Simulation summary

| crystal | symmetry | functional | result |
|---|---|---|---|
| K2Co(CO3)2·4H2O | P2_1/c, monoclinic | r2SCAN+U+rVV10 | Pugh ratio (K/G) 3.11; longitudinal sound velocity 4.48 km/s; v_t 2.13 km/s; v_m 2.39 km/s; Debye temp. 331 K; κ_L,min 1.1 W m-1 K-1 |
| Cu2KH3Se2O10 | C2/m, monoclinic | r2SCAN | net magnetization 0.11 T |
| V2Rh9Al | P4/mmm | r2SCAN | average QTAIM atomic volume of V 9.0 Å³; average QTAIM atomic volume of Rh 15.4 Å³; average QTAIM atomic volume of Al 5.9 Å³ |
| GaCu6Mn | P-6m2, hexagonal | r2SCAN | d ln μ/d ln V of the magnetic moment μ 0.36; bulk modulus under hydrostatic loading 143 GPa |